Computed values

crystal & space group & case & theory & remark & result \\
\hline
Fe interstitial within a freestanding 1T-PtSe2 monolayer & - & - & dielectric-dependent range-separated hybrid r2SCAN & - & favored charge state with the Fermi energy at the gap centre 0.00 e; highest stable charge state 1 e; q_min (stable charge states) -1 e \\
Ta2C & P-3m1 & N_{i} diffusion & RPBE on rescaled r2SCAN geometries & not checked against measurements & activation energy for migration in the (001) plane neglecting zero-point energy 2.33 eV; energy barrier to diffusion parallel to the (001) plane with zero-point vibrational energy from r2SCAN 2.32 eV \\
GaInZnO4 & R3m & zinc-site gold, ordered cell, defect charge +1 & HSE06 (partly with r2SCAN force constants) + T-matrix & not checked against measurements; the defect's scattering is probably a little low; a charged defect's resonance can depend on the cell's size; the real, disordered material conducts heat much less well & lowest resonant phonon-scattering frequency, sharp or broad, from the scattering phase shifts 2.1 THz \\
bare β-Si3N4(0001) & - & surface N atom (bonded to 3 Si, and to Ta of the adsorbate; level with the adsorbate-free surface's top heavy atom) beside intact adsorbed Ta(NtBu)(NEt2)3, coverage 0.67 per nm² & r2SCAN on r2SCAN+rVV10 geometries & the surface is metastable, as it has a lower form & Bader charge on N in the ground state -2.27 e; QTAIM charge of N in the presence of the core hole, including the hole's charge -1.74 e \\
a single Ta adatom on Rh(111) under 3% of biaxial compression & - & - & r2SCAN+rVV10 & not checked against measurements; the slab's magnetism may be an artefact & hopping barrier along the easiest diffusion direction 0.329 eV \\
the reaction Ti(C6H6)2* → Ti(C6H6)* + C6H6* on Si-terminated C54-TiSi2(111) precovered with 3.9 N(CH3)2 per nm² & - & 1.82 nm² cell & harmonic transition-state theory on RPBE//rev-vdW-DF2 & the barrier may be too high, as the path starts above the reactants' lowest state; the layer rearranges into a higher form than its reference, and a lower one may exist; the search may have missed a lower arrangement of the layer; DFT didn't follow the whole path; may be too fast, as any rise to the separated fragments isn't counted & log10 of the reactive sticking coefficient at 300 °C, neglecting site blocking by the layer -40.7 \\
cleavage of SiH3Cl* into SiH3* + Cl* on a NiSi2(111) slab terminated by Si and pre-covered by 1.7 PF3 per nm² & - & lateral cell area: 1.15 nm² & harmonic transition-state theory on RPBE//rev-vdW-DF2 & an adsorbed state may be short-lived; only an estimate, as no saddle converged & lg(k_rev/s⁻¹) at 300 °C, site-normalised, unit coverages -2.8 \\
α-Al2O3 & - & hydrogen–hafnium complex (H_{i}–Hf_{Al}), charge +1, spin 1/2, about C1 symmetry, nucleus: Al with 6 O at 1.89 to 1.93 Å and 1 H at 1.93 Å, 1.93 Å from the atom with the most spin & HSE06 & this charge is never the stable one; the isotropic part lacks core polarization & a_iso(²⁷Al) -17.9 MHz; ²⁷Al dipolar hyperfine coupling b (A∥ = a_iso + 2b) 0.78 MHz \\
reaction Ti(N(CH3)2)2Cl2* + H* → Ti(N(CH3)2)2Cl* + HCl* on Al-terminated γ-TiAl(110) precovered with 6.6 H per nm² & - & lateral cell area: 1.37 nm² & harmonic transition-state theory on r2SCAN+rVV10//rev-vdW-DF2 & the same calculation in rev-vdW-DF2 missed its lab check on clean surfaces' barriers; the energy of spin polarization is rev-vdW-DF2's; the layer rearranges into a lower form than its reference; the layer has a lower arrangement that the search missed; only an estimate, as no saddle converged; the slab's lower magnetic state isn't used; may be too fast, as any rise to the separated fragments isn't counted & 200 °C forward rate constant per site at unit coverages, log10(k/s⁻¹) -9.5; 300 °C forward rate constant per site at unit coverages, log10(k/s⁻¹) -5.4; 400 °C forward rate constant per site at unit coverages, log10(k/s⁻¹) -2.6 \\
thermal ALD of CuAl on Al/Cu-terminated η2-CuAl(001) (axes b < c < a) from Cu(hfac)(vtms), then Al(N(CH3)2)3, then H2 & - & doses: 10 Pa for 2 s then 100 Pa for 10 s then 100 Pa for 10 s, with 5 s purges, hfac: hexafluoroacetylacetonate, vtms: vinyltrimethylsilane, SiC5H12 & a mean-field microkinetic model on optB88-vdW//rev-vdW-DF2 (worse than guessing on published processes) & this model missed its lab check; the precursor already loosens a ligand as it lands; the model has no sink for the precursor's carbon, so any that stays limits growth; saturation is unsure, as dense layers rebuild the surface; growth, off the film's composition, with solid Al2O3 favoured; the co-reactant alone keeps depositing its own metal; not yet steady & net Al atom uptake per ALD cycle at 400 °C 1.3 atoms/nm²; net Cu atom uptake per ALD cycle at 400 °C 0.19 atoms/nm² \\
pristine Cu(100) & - & ordered monolayer of the sulfonic acid C6H6O3S (R-SO3H → RSO3* + ½ H2, R = phenyl), surface density 5.26 molecules per nm², 2 in each cell & optB88-vdW on rev-vdW-DF2 geometries & not checked against measurements; noisy by about 0.05 eV & substrate workfunction (WF) before SAM deposition 4.83 eV \\
elementary reaction SiHCl3* → SiHCl2* + Cl* on Si-terminated WSi2(112) (tetragonal phase) at a preadsorbed Si coverage of 14.5 nm⁻² & - & lateral cell area: 1.24 nm² & r2SCAN+rVV10//rev-vdW-DF2 & the same calculation in rev-vdW-DF2 missed its lab check on clean surfaces' barriers; an adsorbed state may be short-lived; the search may have missed a lower arrangement of the layer; the saddle is mainly another motion than the bond's breaking & ETS − EIS, with the adsorbed reactant as initial state 0.44 eV \\
bare Ir(111) surface & - & band of the antisymmetric C-H stretch of CH3 bonded to Si (6 modes per cell) at the reacting site before the step SiMe3* → SiMe2* + Me* (earlier: SiMe3(NMe2) dissociates at its bond to NMe2), A_cell = 1.0 nm² & r2SCAN+rVV10 & - & average bond length for the stretching mode 1.096 angstrom; Cartesian interatomic force constant along the bond 29.6 eV/Å² \\
hydroxylated monoclinic HfO2(-111), with 2.3 terminal OH, 2.3 bridging OH and 2.3 H2O per nm² & - & surface Hf atom (bonded to 6 O, and to O of the adsorbate; 1.9 Å below the adsorbate-free surface's top heavy atom) beside intact adsorbed acetic acid, coverage 0.76 per nm² & PBEsol ΔSCF on r2SCAN+rVV10 geometries & its lab check passed, but had no case like this; at best metastable, as a reacted form is lower; less sure for a transition metal in a compound & Hf 4f7/2 CLS relative to the substrate component 0.35 eV \\
Hf on Si's site near the interface of monoclinic HfO2(001) on amorphous SiO2 & - & 2.6 Å into the amorphous SiO2 from interface 2, at a site bonded to 4 O, Fermi level at the VBM of monoclinic HfO2, against hcp Hf and Si & HSE06 & one site in one model; includes a wider rearrangement of the stack; its depth differs with its charge; a hybrid's energy for a metal is a doubtful reference; not checked against measurements & formation energy (q = +2) -3.51 eV \\
0.25 ML O(hcp)/Ru(0001)-(2×2) & - & C atom (in C4H11NSi; bonded to 3 H and C; 1.7 Å above the adsorbate-free surface's top heavy atom) of reacted SiH3(NEt2) (split into C4H11NSi (on O and Ru) and 2 × H (on Ru)), 0.99 nm⁻² coverage & r2SCAN ΔSCF on r2SCAN+rVV10 geometries & not checked against measurements; other products may be lower & core-level C 1s binding-energy shift (relative to C bonded to 3 H and C in gaseous SiH3(NEt2), after adding the adsorbate-free surface's work function) -0.78 eV; initial-state part of the C 1s shift (relative to C bonded to 3 H and C in gaseous SiH3(NEt2), after adding the adsorbate-free surface's work function) 1.72 eV; final-state (screening) part of the C 1s shift (relative to C bonded to 3 H and C in gaseous SiH3(NEt2), after adding the adsorbate-free surface's work function) -2.50 eV \\